Compound, Symmetry, System, Method, Remark, Result
ordered In0.5Ga0.5Se0.5Te0.5, Ima2, (001) plane strained biaxially by +2%, DFT-PBEsol, -, strain energy per atom 3.989 meV per atom; mean biaxial stress (tension positive) 1.214 GPa
Hf3Sn3N8, R-3m, "+2% (11-20) biaxial strain, out-of-plane dimension fixed", PET-MAD-S 1.6 (machine-learned potential), -, strain energy per atom 15.15 meV per atom; mean biaxial stress (tension positive) 8.872 GPa
Rb2MgZnF6, P4/mmm, +0.75% biaxial strain in the (001) plane, DFT-PBEsol, -, strain energy per atom 0.472 meV per atom
Cu4Zn4AsP3, P-43m, -1.5% biaxial strain in the (001) plane, DFT (LDA), doubtful, strain energy per atom 1.675 meV per atom